First-principles data

| crystal | system | method | rise of the H (at 1.95 fs) [Å] | rise of the H (at 4.18 fs) [Å] | rise of the H (at 7.2 fs) [Å] | rise of the H (at 11.71 fs) [Å] | rise of the H (at 19.15 fs) [Å] | rise of the H (at 29.19 fs) [Å] |
|---|---|---|---|---|---|---|---|---|
| Si(110):H (1 H per top Si) + 3.2 HCl/nm² | recoil ejection of H from the surface, single recoil event of 4.168 eV, H knocked outward at 0° to the surface normal, starting 0.97 Å below the highest atom, 1 H-Si bond to the substrate, 1.25 nm² supercell at 0 K | r²SCAN molecular dynamics | 0.54 | 1.06 | 1.55 | 2.01 | 2.51 | 3.07 |